crystal	space group	theory	result
SnCN2	R-3m	r²SCAN	hole mass (harmonic mean over directions) 0.351 m_e
InAl2As2Sb	I-4m2	GGA-PBEsol	density 4.567 g/cm³; mean distance to the nearest neighbour 2.543 Å; lattice constant a 4.227 Å; lattice constant c 17.93 Å; mean distance from the In site to its 4 nearest neighbours 2.632 Å